a-Si3N4 with an areal density of 4.3 per nm² for NH2 and 4.3 per nm² for NH, bis(tert-butylimido)bis(dimethylamido)molybdenum adsorbed on a full inhibitor layer of acetic acid (bound by AcOH + NH2* → C2H3O2* + NH3; 4.3 per nm²), at a gas pressure of 10 Pa, in a 1.16 nm² simulation cell by transition-state theory on ωB97M-V//r²SCAN+rVV10 (remark: not checked against measurements; crowded by its periodic images; one patch of a glass that a learned potential made; the slab has a lower form; with estimated vibrations) -> log10 of the equilibrium fractional coverage of the molecular (non-dissociated) precursor state at 250 °C, ignoring its reactions -6.4
unsupported 8-cation-layer (011) slab cleaved from ferroelectric o-ZrO2 (Pca21), polar axis [001], coverage of 2 H2O per 38 Å² on each face, with 1 H⁺ per 38 Å² shifted from the positive face to the negative face by r²SCAN on r²SCAN+rVV10 geometries (remark: not checked against measurements; sensitive to the arrangement of H) -> E_vac(P+ face) − E_vac(P− face) 1.13 eV
amorphous In-Ga-Zn oxide (In:Ga:Zn = 4:2:3), O atom (neighbours Ga at 1.86 Å (which has 4 O), Ga at 1.94 Å (6 O), Zn at 1.98 Å (4 O), In at 2.40 Å (6 O); 3.49 Å from the defect) at interstitial H (charge -1; as H on metal; nearest metals Zn at 1.7 Å, In at 2.0 Å, Ga at 2.5 Å, Zn at 3.0 Å and In at 3.1 Å) by HSE06 on r²SCAN geometries (remark: such values missed their lab check; a learned potential made the glass; usually not the lowest form at this charge; includes a lasting rearrangement of the glass) -> ¹⁷O C_Q -2.47 MHz, asymmetry parameter η of the electric field gradient tensor 0.76
gas-phase reaction VMeCl3 → VCl3 + Me by PBE0-D3(BJ) -> V-C internuclear distance to the outgoing ligand in the undissociated reactant 1.977 Å, total Wiberg-Mayer bond index to the leaving ligand 0.96, relaxed force constant of the bond that breaks 217 N/m, net charge on the dissociating ligand in the undissociated reactant from Bader analysis -0.25 e, De to unrelaxed fragments 219 kJ/mol
gas-phase reaction SiBr3N(CH3)2 → SiBr2N(CH3)2 + Br by a collision-limit estimate on ωB97M(2)//PBE0-D3(BJ) with Lindemann falloff (remark: not checked against measurements) -> log10 of the upper-bound first-order rate constant (s⁻¹) at 300 °C under 100 Pa of N2 -17.5
Si-O bond breaking by H2O, with assistance from H2SO4, in the water-solvated Si(OH)2F-OSiH3 cluster model of SiO2, 3 additional explicit water molecules, 1 M preassociated etchant, associative pathway by ωB97M-V/SMD//B3LYP-D4 (remark: this method missed its lab check) -> free energy of the pre-reaction complex with respect to the isolated reactants at 25 °C 20.6 kJ/mol, relative Gibbs energy of TS1 (Si-O formation, 25 °C, separated reactants taken as zero) 51.7 kJ/mol, free energy of intermediate 1 (adduct) at 25 °C with respect to the separated reactants 40.9 kJ/mol, ΔG of TS2 vs. separated reactants (H transfer, 25 °C) 62.1 kJ/mol, ΔG(IM2) relative to isolated reactants (adduct, T = 25 °C) 61.1 kJ/mol, Gibbs energy ΔG at 25 °C of the third intermediate (an adduct) referenced to infinitely separated reactants 60.7 kJ/mol
NO adsorbed on CoSi(100) exposing both Co and Si atoms by optB88-vdW//rev-vdW-DF2 (remark: the same calculation in rev-vdW-DF2 missed its lab check) -> E_ads (negative if bound) -2.47 eV, formation energy E_f with respect to gaseous NH3, H2O and H2 1.63 eV
rutile TiO2 with 1 La for Ti and 1 F for O in 8 formula units, lowest arrangement found, stress-free, space group P1, the ideal rutile cell's axes a ≤ b by DFT (PBEsol) (remark: not checked against measurements; the rutile cell is partly reconstructed; undoped rutile TiO2 comes out much too soft; includes local shifts around the defects) -> average polar displacement of Ti along a 0.039 Å, average b-axis polar displacement of titanium atoms 0.039 Å, average polar shift of Ti in the c direction 0.001 Å
2L MoS2 (3R, AbA/BcB), site letters run upward, anions uppercase, doped between two symmetric gate electrodes, Fermi statistics at 300 K, nuclei fixed, step = V_above − V_below with each vacuum potential extrapolated to mid-height between the outermost atoms by DFT (LDA) (remark: the same calculation in r2SCAN+rVV10 missed its lab check) -> potential step at an n-type carrier density of 3×10¹³ cm⁻² -44.3 mV
bare p(2x2) Si(100) slab with buckled Si–Si dimers, band of the C-H stretch of CH2 bonded to C and N (the higher in wavenumber of 2 such; 2 modes per cell) at the reacting site after the step Hf(NEtMe)4 → Hf(NEtMe)3* + NEtMe*, 1.2 nm² supercell by r²SCAN+rVV10 (remark: the product may have lower forms) -> harmonic frequency ω of the band's lowest-frequency mode 3004 1/cm, harmonic vibrational frequency of the band's highest mode 3034 1/cm, ν̃_harm (E ⊥ surface) 3017 1/cm, harmonic frequency for in-plane polarization 3029 1/cm
Co(0001) with 1 ML of H in fcc hollow sites, reaction BuSH → SH* + C4H9* (BuSH = butanethiol), 0.84 nm² surface unit cell by optB88-vdW//r²SCAN+rVV10 (remark: not checked against measurements) -> reaction energy to the adsorbed products, relative to the separated reactants 1.00 eV
reaction Ta(N(CH3)2)2* + H* → Ta(N(CH3)2)* + HN(CH3)2* on Si-terminated TaSi2(10-12) by RPBE//rev-vdW-DF2 -> Ea relative to separately adsorbed reactants 1.11 eV
low-density a-InGaZnO4 (ρ = 4.75 g/cm³), Zn atom (bonded to 3 O; 3.31 Å from the defect) at an O vacancy (charge +2; the missing O was bonded to 1 In and 1 Ga; nearest metals In at 2.4 Å, Ga at 2.5 Å, In at 3.0 Å, Ga at 3.3 Å and Zn at 3.3 Å) by DFT (r2SCAN) (remark: not checked against measurements; a learned potential made the glass; includes a lasting rearrangement of the glass; without the cell's charged background, about 0.2 eV higher per unit of positive charge; with the core hole its sign may differ) -> initial-state Zn 1s core-level shift (CLS) from the mean Zn binding energy in the defect-free film 0.62 eV, initial-state Zn 1s core-level binding energy shift relative to the same atom in the defect-free structure 0.31 eV
amorphous In-Ga-Zn oxide (In:Ga:Zn = 2:1:2), O atom (bonded to 3 In and 1 Zn; 2.68 Å from the defect) at an O vacancy holding one H (charge -1; as H on metal; the missing O was bonded to 2 In and 2 Zn; nearest metals Zn at 2.0 Å, In at 2.1 Å, In at 2.3 Å, Zn at 2.4 Å and Ga at 2.7 Å) by DFT (r2SCAN) (remark: such values missed their lab check; a learned potential made the glass; it may ionize in a larger cell; metals trap two of the electrons, and in HSE06 such forms are almost never as stable as charge +1) -> ¹⁷O C_Q -2.69 MHz, asymmetry parameter η of the electric field gradient tensor 0.40
gas-phase reaction TaMe5 + NH3 → TaMe4(NH2) + CH4 by PBE0-D3(BJ) -> magnitude of the imaginary vibrational frequency at the first-order saddle point 1324 1/cm, length of the N-H bond being cleaved at the first-order saddle point 1.319 Å, length of the Ta-C bond being cleaved at the first-order saddle point 2.468 Å, forming C-H bond length in the transition state 1.385 Å, forming Ta-N bond length in the transition state 2.167 Å
second transition state in the aqueous cleavage of the Si-Si bond of SiH2(OH)-Si(GeH3)3 (a cluster model of SiGe) by HF, 3 further explicit waters, etchant at 1 mol/L, associative path; at this point: Si-Si breaks by ωB97M-V/SMD//B3LYP-D4 -> Si-Si Wiberg bond order (bond to the leaving group) 0.15, IAO charge on the central Si atom 1.40 e, partial charge on the leaving silicon from intrinsic atomic orbital analysis -0.38 e
reactant complex of the gas-phase reaction Si(CH3)3(NHSi(CH3)3) + Si(NH2)4 → Si(CH3)3(NHSi(NH2)3) + Si(CH3)3(NH2), singlet; second reactant: a molecular model of an amino group; surface modeled: silicon nitride by ωB97X-D3(BJ) -> r_H–N (bond formed during the reaction) 2.35 Å, MBO(H–N) for the bond formed during the reaction 0.04
CH3N(C)CH2CH2N(CH3)CH3 adsorbed on NiAl(110) exposing both Al and Ni atoms by rev-vdW-DF2 (remark: this method missed its lab check) -> formation energy E_f with respect to gaseous CH4, NH3 and H2 5.75 eV
the gas-phase dissociative electron attachment e⁻ + Hf(SiH3)Cl3 → HfCl3⁻ + SiH3 by ωB97M-V//ωB97X-D3(BJ) (remark: not checked against measurements) -> thermodynamic threshold energy at 0 K 1.34 eV
Nb in Im-3m, Ag on Nb's site by RPBE (remark: the same calculation in PBEsol missed its lab check) -> one third of the trace of the isotropic elastic dipole tensor, Tr(P)/3 (positive if the defect expands the lattice) -0.4 eV
gas-phase reaction HfBr3 → HfBr2 + Br by a collision-limit estimate on ωB97M(2)//PBE0-D3(BJ) with Lindemann falloff (remark: not checked against measurements) -> log10 of the upper-bound first-order rate constant (s⁻¹) at 300 °C under 100 Pa of N2 -25.3
wurtzite GaN in which Zn replaces 6.25% of the cations and 2.08% of the N sites are left vacant for charge compensation, σ = 0, monodomain, single SQS configuration, Ga45Zn3N47 by DFT (LDA) (remark: not checked against measurements) -> e33 piezoelectric coefficient 0.84 C m⁻², e31 piezoelectric coefficient -0.44 C m⁻², e15 piezoelectric coefficient -0.32 C m⁻², effective e31 of a clamped film -0.66 C m⁻²
bare Mo(110) versus bare amorphous Al2O3, initial uptake of MoOCl4 with no inhibitor, P_prec = 10 Pa by transition-state theory on r²SCAN+rVV10 (no better than guessing on published processes) (remark: this method missed its lab check on sticking probabilities; first steps on ideal surfaces, not a film's selectivity; one patch of a glass that a learned potential made; this approach missed its lab check on selectivity; uptake on Mo(110) may be too high) -> log10 of the uptake rate on Mo(110) over that on bare Al2O3 (250 °C) 0.0, log10 of the uptake rate on Mo(110) over that on bare Al2O3 (400 °C) 0.0, log10 of the uptake rate on Mo(110) over that on bare Al2O3 (550 °C) 0.1
gaseous PBr, name: phosphorus monobromide by PBE0-D3(BJ)//ωB97X-D3(BJ) (remark: not checked against measurements) -> vertical ionization energy 9.18 eV, adiabatic ionisation energy 9.06 eV, EA (vertical) 1.08 eV, electron affinity E(optimized neutral) − E(optimized anion) 1.21 eV, anion vertical detachment energy 1.32 eV
Si dangling bond with mixed back-bonding (two O, one Si) near SiO2-covered Si(110), 1.4 Å into the amorphous SiO2 from interface 1, total charge -1, reaction: Si-H + H in a bond of the channel → bare Si + H2 by HISS (remark: one path at one site in one model; the bonds that change differ from those named; the same calculation in HSE06 missed its lab check) -> energy of the initial state relative to the neutral dangling bond alone, H2 in the gas and an electron at the conduction edge of Si -0.32 eV, energy of the transition state relative to the neutral dangling bond alone, H2 in the gas and an electron at the conduction edge of Si 1.66 eV
gas-phase F-loss channel [CrOF2]⁺ → [CrOF]⁺ + F by ωB97M-V//ωB97X-D3(BJ) (remark: not checked against measurements) -> reaction energy for dissociation at 0 K 2.91 eV
oxidative addition RhCl(PF3)(g) + SiH4(g) → RhH(SiH3)Cl(PF3)(g) by PW6B95-D3(BJ) on a saddle from the learned potential OrbMol-v2 (remark: not checked against measurements; DFT didn't confirm this saddle) -> zero-point-exclusive TS energy relative to the reactants at infinite separation (S = 0 path, elementary step 2 of 2) -71.2 kJ/mol
bare Cu(111), reaction HfCp(NMe2)3 → Hf(NMe2)3* + C5H5* (HfCp(NMe2)3 = (cyclopentadienyl)tris(dimethylamido)hafnium), 0.88 nm² cell by r²SCAN+rVV10 (remark: crowded by its periodic images) -> smallest of the 5 scissile hafnium–carbon bond distances at the transition state 2.64 Å, longest hafnium–carbon distance in the transition state among the 5 such bonds broken in the reaction 3.20 Å, lower limit of the transition-state imaginary frequency 64 1/cm
bare Mo(110) versus amorphous Ta2O5 with 4.7 OH per nm², initial uptake of MoCl5 after the inhibitor 3-hexyne (100 Pa; a layer with a one-molecule gap in each cell wherever it stays), precursor at 10 Pa by transition-state theory on optB88-vdW//r²SCAN+rVV10 (no better than guessing on published processes) (remark: r2SCAN+rVV10 missed its lab check on sticking probabilities; first steps on ideal surfaces, not a film's selectivity; one patch of a glass that a learned potential made; the slab has a lower form; this approach missed its lab check on selectivity; uptake on Mo(110) may be too high; uptake on Ta2O5 may be too high) -> log10 uptake rate on Mo(110) minus log10 uptake rate on Ta2O5 at 250 °C 0.0, log10 uptake rate on Mo(110) minus log10 uptake rate on Ta2O5 at 400 °C 0.0, log10 uptake rate on Mo(110) minus log10 uptake rate on Ta2O5 at 550 °C 0.0
pseudomorphic V/W(100), 3 atomic layers thick by r²SCAN+rVV10 (remark: the slab's magnetism may be an artefact) -> work function Φ 3.83 eV, d_min(first layer–W_sub) 2.69 Å, net atomic charge from Bader analysis, per first-layer atom 0.56 e, size of the outermost atomic layer's Hirshfeld spin moment, per atom 1.48 μB, d-band center (εd) of the topmost layer relative to EF 0.80 eV
Si2H6 on the 2×1 reconstructed Ge(100) surface terminated by one H per dimer atom, coverage 0.78 × 10¹⁴ cm⁻², molecular state by r²SCAN+rVV10 -> shortest non-bonded adsorbate Si to surface H distance 2.84 Å, maximum change in Si–Si bond length upon adsorption 0.014 Å, largest Si-H bond length change upon adsorption 0.004 Å
3C-gallium phosphide, P(Ga), ground-state structure at each charge state q by DFT (r2SCAN) (remark: not checked against measurements) -> V_rel (q = 0) -0.6 Å3, biaxial strain coefficient of the formation energy, (001) plane, tensile strain positive, charge state q = 0 4 meV/%, lowest slope of formation energy vs. tensile strain among defect orientations, uniaxial stress along [110], charge 0 -30 meV/%, strain sensitivity of the defect formation energy under [110] uniaxial tensile stress, signed maximum over orientations (q = 0) 33 meV/%